Computed values

With B2GP-PLYP-D3(BJ)//ωB97X-D3(BJ), we obtain for the gas-phase dissociative ionization e⁻ + ZrCpH2 → ZrH2 + Cp⁺ + 2 e⁻ (remark: not checked against measurements) a thermodynamic threshold energy at 0 K of 13.04 eV.

With r2SCAN+rVV10, we obtain for a free-standing (111) film of 5 cation layers cut from monoclinic (P21/c) HfO2 (1×2 cell, bare) (remark: not checked against measurements) a mean QTAIM charge of the cations in cation plane 1 from the surface (top and bottom averaged) of 2.62 e, a mean QTAIM charge of the cations in cation plane 2 from the surface (top and bottom averaged) of 2.65 e and a mean QTAIM charge of the cations in cation plane 3 from the surface (top and bottom averaged) of 2.65 e.